r2SCAN meta-GGA gives phi-AgIn2 (I4/mcm) (+1.6% biaxial strain in the (001) plane) (remark: doubtful: the k-mesh, or the interpolation on it, may be too coarse) a DOS within ~0.2 eV of EF of 0.395 states/eV per atom, a strain energy per atom of 2.853 meV/atom and an average in-plane stress (tensile positive) of 0.864 GPa.

PBE+D3 gives monoclinic CdZn2O3 (Cm, #8) a computed bandgap of 0.37 eV.